| Compound | Symmetry | Functional | Remark | Bulk/shear modulus ratio | Longitudinal sound velocity [km s⁻¹] | Transverse speed of sound [km s⁻¹] | v_m [km s⁻¹] | Debye temperature T_D [K] | Theoretical minimum κ_L [W m⁻¹ K⁻¹] |
|---|---|---|---|---|---|---|---|---|---|
| C2GeNiV4 | P-6m2, hexagonal | r2SCAN | metallic, and in good metals electrons carry most of the heat | 2.10 | 7.26 | 3.92 | 4.37 | 581 | 1.7 |